iridium (Ir) (Fm-3m), cleavage along a (111) plane decorated with H interstitials, Γ_H = 7.82 nm⁻² (1 per 2 primitive 2D cells), cell charge q = 0, cleaved between atomic planes spaced by 2.22 Å | PBEsol on rescaled r²SCAN geometries (remark: not checked against measurements) | change in the work of rigid separation from the pure host value, per hydrogen atom -1.29 eV | rigid-block cohesive strength estimated at the separation of maximum traction in r2SCAN 33.0 GPa | relative change in peak traction compared with the pure crystal, estimated at the r2SCAN peak opening -26.2 %